DFT results

Compound & Symmetry & Theory & Result \\
\hline
rock-salt VC & - & HSE & electronic DOS in a window of about ±0.2 eV centered on the Fermi energy 0.409 states/eV per atom; ⟨v_F⟩ 6.380 10⁵ m/s \\
hexagonal SrPt3Zn2 & P6/mmm & AM05 & electronic DOS in a window of about ±0.2 eV centered on the Fermi energy 0.355 states/eV per atom \\